Calculated properties

At the vdW-DF-cx level, RbHI2 (I4/mcm, no. 140) shows an elastic constant C44 of 3.19 GPa, a highest zone-centre vibration of the computed cell of 946.2 cm⁻¹, a Poisson's ratio (Hill average) of 0.293, a longitudinal speed of sound in a polycrystal of 2.114 km/s, a transverse speed of sound in a polycrystal of 1.143 km/s and an elastic Debye temperature of 114.3 K.
According to DFT (LDA), Ca3Ag3As2P (P-62m) has an elastic constant C44 of 49.95 GPa, a highest zone-centre vibration of the computed cell of 253.9 cm⁻¹, a Poisson's ratio (Hill average) of 0.252, a longitudinal speed of sound in a polycrystal of 4.929 km/s, a transverse speed of sound in a polycrystal of 2.836 km/s and an elastic Debye temperature of 348.2 K.